Calculated properties

With HSE06 on r2SCAN geometries, we obtain for an O atom (bonded to 1 In and 3 Zn; 3.36 Å from the defect) at an O vacancy (charge +2; the missing O was bonded to 2 In and 2 Zn; nearest metals Zn at 2.2 Å, In at 2.4 Å, In at 2.4 Å, Ga at 3.0 Å and Zn at 3.5 Å) in amorphous InGaZnO4 (remark: such values missed their lab check; a learned potential made the glass; includes a lasting rearrangement of the glass) a ¹⁷O quadrupole coupling constant (C_Q) of 4.47 MHz.